Simulation summary

Crystal  Symmetry  Case  Functional  Computed energy gap [eV]  measured
Zn2HfO4  C2/m, monoclinic  biaxially strained by -0.5% in the (010) plane  mBEEF  3.6  -
L12 Fe3Pt  Pm-3m, cubic  biaxially strained by -1.5% in the (111) plane  HSE06  0.0  -
CuAl2-type Ta2Ni  I4/mcm  -2% biaxial strain in the (100) plane  HSE06  0.0  unstrained Ta2Ni (C16, I4/mcm): band gap 0 eV (a metal, no gap)
Ba3Zr2PbO9  P-3m1  -1.5% biaxial strain in the (0001) plane  HSE06  4.6  -
SnGe2SiO8  C2/m, monoclinic  -  B3LYP  3.9  -
chalcopyrite CuAlSe2  I-42d, tetragonal  +2.25% uniaxial deformation along [110], cell otherwise fixed  HSE06  2.2  unstrained CuAlSe2 (chalcopyrite, I-42d): band gap 2.71 eV
InAl2As3  Imm2, orthorhombic  -  mBJ  1.9  -
SrPdRhGe2  I-4m2  on the lattice of CaPdRhGe2  HSE06  0.0  -